DFT results

| Formula | Case | Theory | Remark | Segregation energy from the film's middle (negative if favorable) [eV per Lu] |
|---|---|---|---|---|
| a free-standing (101) film of 6 cation layers cut from tetragonal (P42/nmc) HfO2 | indexed on a 3.6 × 3.6 × 5.2 Å cell, bare, doped with 2 Lu for Hf and 1 O vacancy per 45 Å² cell, dopants in the second cation layer | r2SCAN on r2SCAN+rVV10 geometries | the same calculation in r2SCAN+rVV10 missed its lab check; the doped film is only metastable; includes the doped film's leaving its phase with the dopants in the middle | -0.09 |